Compound & Space group & Case & Functional & Remark & Result \\
\hline
ordered MoAs$_{0.4}$P$_{0.6}$ & P-6m2, No. 187 & - & PBEsol & - & ΔE$_f$ -0.58 eV per atom \\
ZnIr$_2$V & P4/mmm, No. 123 & - & LDA & - & DOS within ~0.2 eV of E$_F$ 0.768 states/eV per atom; average electron speed at the Fermi level 4.874 10⁵ m/s \\
ScRbC$_2$S$_2$O$_4$ & P-1, No. 2 & - & r2SCAN & - & average S nearest-neighbor distance 1.762 Å \\
GaLiNa$_2$I$_4$ & I4/mmm, No. 139 & - & r2SCAN & - & calculated direct gap E$_g$,dir 2.285 eV \\
ordered ZnS$_{0.8}$Te$_{0.2}$ & R3m, No. 160 & pressure: 4.5 GPa & PBEsol & - & calculated energy band gap 0.28 eV \\
OsLaH$_6$ & R-3m, No. 166 & - & PBEsol & without LO-TO splitting & top zone-centre optical mode 1958 cm-1 \\
ScBiS$_3$ & P2$_1$/m, No. 11 & - & MACE-MPA-0 (machine-learned potential) & without LO-TO splitting & top zone-centre optical mode 365 cm-1 \\
AgCuSrGeS$_3$Se & P1, No. 1 & - & DD-r²SCANH & - & calculated energy band gap 1.52 eV \\
SrAgLiGe2 & I-4m2 & - & PBEsol & without LO-TO splitting & top zone-centre optical mode 352 cm-1 \\
GaCsSe$_2$ & C2/c, No. 15 & - & r2SCAN & - & calculated energy band gap 2.96 eV \\
ordered Sc$_{0.25}$Ga$_{0.25}$Al$_{0.5}$N & P3m1, No. 156 & uniaxially strained by +1% along [0001] & PBEsol & - & E(ε) − E(0) 0.875 meV atom⁻¹; uniaxial stress (tension positive) 2.449 GPa \\
YSi$_2$TaSe$_8$ & I-4m2, No. 119 & - & r2SCAN & doubtful & static dielectric constant ε$_0$ 26.6 \\